the reaction CH3CHCHC(CH3)O* → CH3CCHC(CH3)O* + H* on Al/Ni-terminated NiAl(110) by rev-vdW-DF2 → C-H bond length in the transition state (breaking bond) 1.92 angstrom, ν_imag of the transition state (magnitude, slab frozen) 601 cm^-1, net adsorbate charge at the transition state from Bader analysis -1.57 e, ZPVE correction to the forward barrier height -0.16 eV
*CH2CHC(O)CHCC + *O → *CHCHC(O)CHCC + *OH on Rh(211) by rev-vdW-DF2 → C-H bond length in the transition state (breaking bond) 1.49 angstrom, r(H···O) of the newly forming bond in the transition structure 1.20 angstrom, ν_imag of the transition state (magnitude, slab frozen) 1535 cm^-1, net adsorbate charge at the transition state from Bader analysis -1.61 e, ZPVE correction to the forward barrier height -0.17 eV
surface reaction cyclo[CH(CH2CH3)CH2CH2CH2CH2](ads) → cyclo[C(CH2CH3)CH2CH2CH2CH2](ads) + H(ads) on Ru(10-15) by rev-vdW-DF2 → C-H bond length in the transition state (breaking bond) 1.53 angstrom, ν_imag of the transition state (magnitude, slab frozen) 851 cm^-1, net adsorbate charge at the transition state from Bader analysis -0.02 e, ZPVE correction to the forward barrier height -0.18 eV
reaction MoO2(acac)2* + O* → MoO2(CH3C(O)CHC(CH2)O)(acac)* + OH* on Mo(321), acac: acetylacetonate by rev-vdW-DF2 (remark: the barrier may be far too high, as the path may not begin at the reactant's lowest pose) → C-H bond length in the transition state (breaking bond) 1.46 angstrom, r(H···O) of the newly forming bond in the transition structure 1.15 angstrom, ν_imag of the transition state (magnitude, slab frozen) 1070 cm^-1, net adsorbate charge at the transition state from Bader analysis -3.61 e, ZPVE correction to the forward barrier height -0.09 eV
surface reaction cyclo[CH(CH3)CH2CH2CH2CH2](ads) → cyclo[C(CH3)CH2CH2CH2CH2](ads) + H(ads) on Ir(211) by rev-vdW-DF2 → C-H bond length in the transition state (breaking bond) 1.41 angstrom, ν_imag of the transition state (magnitude, slab frozen) 651 cm^-1, net adsorbate charge at the transition state from Bader analysis 0.20 e, ZPVE correction to the forward barrier height -0.14 eV
dissociation of adsorbed CH2 into adsorbed CH and H on Mo/Si-terminated tetragonal MoSi2(110) by rev-vdW-DF2 → C-H bond length in the transition state (breaking bond) 1.58 angstrom, ν_imag of the transition state (magnitude, slab frozen) 875 cm^-1, net adsorbate charge at the transition state from Bader analysis -1.59 e, ZPVE correction to the forward barrier height -0.09 eV
CH3N(C)CH2C(CH2)O* → CH3N(C)CH2C(CH)O* + H* on Ni(111) by rev-vdW-DF2 → C-H bond length in the transition state (breaking bond) 1.77 angstrom, ν_imag of the transition state (magnitude, slab frozen) 779 cm^-1, net adsorbate charge at the transition state from Bader analysis -0.90 e, ZPVE correction to the forward barrier height -0.15 eV
reaction Co(iPr-amd)* → Co(CH3CH(CH2)NC(CH3)NCH(CH3)CH3)* + H* on Co/Si-terminated CoSi(100), iPr-amd: N,N'-diisopropylacetamidinate by rev-vdW-DF2 → C-H bond length in the transition state (breaking bond) 1.66 angstrom, ν_imag of the transition state (magnitude, slab frozen) 851 cm^-1, net adsorbate charge at the transition state from Bader analysis -0.57 e, ZPVE correction to the forward barrier height -0.19 eV
reaction Cu(hfac)(vtms)* + O* → Cu(CF3C(O)CC(CF3)O)(vtms)* + OH* on Cu(111), hfac: hexafluoroacetylacetonate, vtms: vinyltrimethylsilane, SiC5H12 by rev-vdW-DF2 → C-H bond length in the transition state (breaking bond) 1.81 angstrom, r(H···O) of the newly forming bond in the transition structure 1.05 angstrom, ν_imag of the transition state (magnitude, slab frozen) 43 cm^-1, net adsorbate charge at the transition state from Bader analysis -1.24 e, ZPVE correction to the forward barrier height -0.13 eV
CH3NCH* dissociation to CH2NCH* and H* on NiSi(010) with mixed Ni/Si termination (indexed with b < a < c) by rev-vdW-DF2 → C-H bond length in the transition state (breaking bond) 1.61 angstrom, ν_imag of the transition state (magnitude, slab frozen) 716 cm^-1, net adsorbate charge at the transition state from Bader analysis -1.62 e, ZPVE correction to the forward barrier height -0.16 eV
CH3CH(CH3)NCHCH3_ads → CH3CH(CH3)NCCH3_ads + H_ads on aluminum-terminated theta-phase CuAl2(001) by rev-vdW-DF2 → C-H bond length in the transition state (breaking bond) 1.74 angstrom, ν_imag of the transition state (magnitude, slab frozen) 510 cm^-1, net adsorbate charge at the transition state from Bader analysis -1.61 e, ZPVE correction to the forward barrier height -0.15 eV
CH3NCH2(ad) → CH2NCH2(ad) + H(ad) on β-Mo2N(001) (Mo/N-terminated) by rev-vdW-DF2 → C-H bond length in the transition state (breaking bond) 1.56 angstrom, ν_imag of the transition state (magnitude, slab frozen) 854 cm^-1, net adsorbate charge at the transition state from Bader analysis -0.94 e, ZPVE correction to the forward barrier height -0.13 eV
the reaction CH3CH2CH2CH3* → CH3CH2CH2CH2* + H* on N/Ti-terminated TiN(100) by rev-vdW-DF2 → C-H bond length in the transition state (breaking bond) 1.65 angstrom, ν_imag of the transition state (magnitude, slab frozen) 759 cm^-1, net adsorbate charge at the transition state from Bader analysis -0.15 e, ZPVE correction to the forward barrier height -0.14 eV
the reaction CH3CH2CH3* → CH3CH2CH2* + H* on Al/Ir-terminated IrAl(110) by rev-vdW-DF2 → C-H bond length in the transition state (breaking bond) 1.51 angstrom, ν_imag of the transition state (magnitude, slab frozen) 760 cm^-1, net adsorbate charge at the transition state from Bader analysis -0.04 e, ZPVE correction to the forward barrier height -0.08 eV
dissociation of adsorbed CH3NH2 into CH2NH2* and H* on Si-terminated Mo3Si(110) by rev-vdW-DF2 → C-H bond length in the transition state (breaking bond) 1.61 angstrom, ν_imag of the transition state (magnitude, slab frozen) 933 cm^-1, net adsorbate charge at the transition state from Bader analysis -0.12 e, ZPVE correction to the forward barrier height -0.18 eV
reaction CH* → C* + H* on Si-terminated HfSi(210) (axes b < c < a) by rev-vdW-DF2 → C-H bond length in the transition state (breaking bond) 1.79 angstrom, ν_imag of the transition state (magnitude, slab frozen) 1083 cm^-1, net adsorbate charge at the transition state from Bader analysis -1.86 e, ZPVE correction to the forward barrier height -0.13 eV
decomposition of adsorbed CH3C(CH3)CH3 to adsorbed CH3C(CH2)CH3 and adsorbed H on the nitrogen-terminated (10-11) face of ε-TaN by rev-vdW-DF2 → C-H bond length in the transition state (breaking bond) 1.47 angstrom, ν_imag of the transition state (magnitude, slab frozen) 703 cm^-1, net adsorbate charge at the transition state from Bader analysis -0.47 e, ZPVE correction to the forward barrier height -0.09 eV
surface reaction CH2CCHCH* → CH2CCHC* + H* on the Si-terminated PtSi(011) surface (axes b < a < c) by rev-vdW-DF2 → C-H bond length in the transition state (breaking bond) 1.74 angstrom, ν_imag of the transition state (magnitude, slab frozen) 740 cm^-1, net adsorbate charge at the transition state from Bader analysis -1.30 e, ZPVE correction to the forward barrier height -0.16 eV